Q: What does r²SCAN+rVV10 give for an ultrathin sheet of ZrTeS4 in P2/m (4 layers)?
A: The ionization energy is 6.12 eV.

Task: estimate the HSE06 hybrid DFT result for a neutral Ti_Pt center in Ti2PtSi2 in P4/mbm (30-atom cell).
Answer: electronic DOS in a window of about ±0.4 eV centered on the Fermi energy 0.394 states/eV per atom

Task: estimate the HSE06 hybrid DFT result for the (11-20) surface of Ca3SeC3 in P-6m2 (6.1 Å film).
Answer: specific surface energy 0.94 J m⁻²

Q: What does r²SCAN+rVV10 give for Mo3S4Te2 in Cm (remark: doubtful)?
A: The electron band mass is 0.67 m_0.

Task: estimate the r2SCAN meta-GGA result for a neutral v_Al center in Ti3Pd2Al2 in R-3m (28-atom cell) (remark: doubtful).
Answer: electronic DOS in a window of about ±0.4 eV centered on the Fermi energy 0.715 states/eV per atom, electron spin polarization in an energy window around E_F 15.70 %, cell spin magnetic moment 6.872 μB and largest on-site spin moment 0.816 μB

Q: What does GGA-PBEsol give for MoCu5(110) in P4/mmm (3.6 Å film)?
A: The calculated bandgap is 0.00 eV.

Task: estimate the GGA-PBEsol result for Mn substituting for Ru in OsRuP4 in P2/m (1 in 8).
Answer: cell spin magnetic moment 1 μB and largest on-site spin moment 0.987 μB

Task: estimate the HSE06 hybrid DFT result for a Pb_Na center in NaBaAgSnSe4 in I-4 (1 in 4) (remark: doubtful: it includes the strain energy of another functional's geometry).
Answer: substitutional energy 2.72 eV

Task: estimate the PBEsol+DMFT result for Ir4NiCuGa2 in P4/mmm.
Answer: largest screened d-shell local moment in the paramagnetic phase 0.360 μB and maximum equal-time d-shell moment 1.081 μB

Q: What does HSE06 hybrid DFT give for Ba2SnTiO6 in Fm-3m?
A: The calculated largest spacing between adjacent energy levels near the Fermi level is 4.454 eV and the calculated E_LUMO − E_HOMO is 4.454 eV.

Task: estimate the PET-OMat-S (machine-learned potential) result for Al3GaPAs2Sb in P1.
Answer: formation energy from the elements -0.37 eV atom⁻¹

Q: What does HSE06 hybrid DFT give for VAsTe in Immm?
A: The magnetization M is 0.37 μB/atom.

Q: What does MACE-MPA-0 (machine-learned potential) give for LiRhS2 in P-3m1?
A: The polycrystalline shear modulus in the Voigt-Reuss-Hill approximation is 36.38 GPa, the isotropic Young's modulus in the Voigt–Reuss–Hill (VRH) scheme is 93.23 GPa, the elastic tensor component C11 is 145.8 GPa, the elastic tensor component C12 is 46.29 GPa, the elastic tensor component C13 is 42.15 GPa and the elastic tensor component C33 is 99.02 GPa.

Q: What does HSE06 hybrid DFT give for an In_Sn center in ZnSnAsSb in I212121 (1 in 8)?
A: The calculated E_LUMO − E_HOMO is 0.000 eV.

Q: What does HSE06 hybrid DFT give for a P_O center (site 1 of 2) in Ca3MoO6 in R-3 (1 in 24)?
A: The calculated largest spacing between adjacent energy levels near the Fermi level is 1.723 eV, the calculated E_LUMO − E_HOMO is 1.723 eV, the cell spin magnetic moment is 1 μB and the largest on-site spin moment is 0.508 μB.

Q: What does GGA-PBEsol give for ordered IrIn0.5Ga0.5(110) in P4/mmm (6.3 Å film)?
A: The electronic DOS in a window of about ±0.2 eV centered on the Fermi energy is 0.779 states/eV per atom.

Task: estimate the GGA-PBEsol result for CsCuCoS2(100) in I-4m2 (3.8 Å film).
Answer: work function 4.04 eV

Task: estimate the DFT-LDA result for Zr2TiRuN4 in P21/m.
Answer: electronic DOS in a window of about ±0.4 eV centered on the Fermi energy 0.277 states/eV per atom

Task: estimate the WC result for a neutral Mn_Au center (14-fold site) in Mn2Au3 in Fmmm (30-atom cell).
Answer: electronic DOS in a window of about ±0.4 eV centered on the Fermi energy 0.537 states/eV per atom, electron spin polarization in an energy window around E_F -9.62 %, cell spin magnetic moment 4.321 μB and largest on-site spin moment 3.890 μB

Task: estimate the GAM result for WPd3Cu2 in P4/mmm.
Answer: electronic DOS in a window of about ±0.2 eV centered on the Fermi energy 0.569 states/eV per atom

Task: estimate the vdW-DF3-opt2 result for NiCu2Al2 in Cm.
Answer: electronic DOS in a window of about ±0.2 eV centered on the Fermi energy 0.275 states/eV per atom

Task: estimate the PET-OMat-S (machine-learned potential) result for TaNbMoMn(110) in P4mm (11.0 Å film).
Answer: specific surface energy 2.50 J m⁻²

Q: What does HSE06 hybrid DFT give for Sc6NiZn5 in Cmmm?
A: The calculated bandgap is 0.00 eV.

Q: What does GGA-PBEsol give for a Bi_Pb center (site 1 of 4) in Pb7Se2Te5 in P-1 (1 in 14)?
A: The substitutional energy is 0.85 eV.